| formula | symmetry | case | theory | calculated energy gap [eV] |
|---|---|---|---|---|
| Zr4InGeN2 | P-6m2 | (11-20) surface, 8.1 Å film | HSE06 | 0.00 |